Calculated properties

At the r2SCAN+rVV10 level, OsRb₂Br₆ (space group I4/mmm) shows an electron mass (in the ab plane) of 8.6 m_e and an electron mass (along c) of 4.2 m_e.
According to r2SCAN+rVV10, TlSmTe2 (space group R-3m) has an electron mass (in the ab plane) of 0.40 m_e and an electron mass (along c) of 4.3 m_e.
At the r2SCAN+rVV10 level, NpYCl₆ (space group C2) shows an electron mass (along b) of 17 m_e, an electron mass (at 9° from [10−1]) of 21 m_e and an electron mass (at 15° from [101]) of 47 m_e.
According to r2SCAN+U, W₄ZrO₁₂ (space group I4/mmm) has an electron mass (in the ab plane) of 0.73 m_e and an electron mass (along c) of 0.30 m_e.
At the r²SCAN level, KBO2 (space group R-3c) shows an electron mass (in the ab plane) of 0.73 m_e and an electron mass (along c) of 0.41 m_e.
According to r²SCAN, InMgBi₂O₆ (space group R3) has an electron mass (in the ab plane) of 1.4 m_e and an electron mass (along c) of 3.8 m_e.
At the r2SCAN+rVV10 level, Ca4SbNSe (space group Cmcm) shows an electron mass (along c) of 0.28 m_e, an electron mass (along a) of 0.29 m_e and an electron mass (along b) of 1.0 m_e.
According to r2SCAN+rVV10, palladium nitrate (space group P2₁/c) has an electron mass (along c) of 6.1 m_e and an electron mass (along b) of 11 m_e.
According to r2SCAN+rVV10, Cs2NbI5Br (space group I4mm) has an electron mass (in the ab plane) of 1.7 m_e and an electron mass (along c) of 0.95 m_e.
At the r2SCAN+rVV10 level, NpCdTl₂Cl₈ (space group P2/m) shows an electron mass (along [101]) of 8.8 m_e and an electron mass (along b) of 9.6 m_e.
According to r²SCAN, AuLa₃GeS₇ (space group P6₃) has an electron mass (in the ab plane) of 1.4 m_e and an electron mass (along c) of 0.83 m_e.
According to r2SCAN+rVV10, BiCeNa₂Se₄ (space group P2/m) has an electron mass (along b) of 0.20 m_e, an electron mass (along a) of 0.46 m_e and an electron mass (normal to the ab plane) of 1.1 m_e.
According to r²SCAN, RuMgO₄ (space group P2/c) has an electron mass (at 38° from a) of 2.3 m_e, an electron mass (at 38° from the normal to the ab plane) of 4.4 m_e and an electron mass (along b) of 4.6 m_e.
According to r2SCAN+rVV10, C₁₈H₁₇BrN₂O₂ (space group P2₁) has an electron mass (along a) of 3.6 m_e, an electron mass (along b) of 17 m_e and an electron mass (normal to the ab plane) of 37 m_e.
At the r2SCAN+rVV10 level, Tl₂GeO₃ (space group Cmc2₁) shows an electron mass (along a) of 0.23 m_e, an electron mass (along c) of 0.44 m_e and an electron mass (along b) of 0.49 m_e.
According to r2SCAN+rVV10, CuYSrTe₃ (space group Pnma) has an electron mass (along b) of 0.29 m_e, an electron mass (along c) of 0.90 m_e and an electron mass (along a) of 0.97 m_e.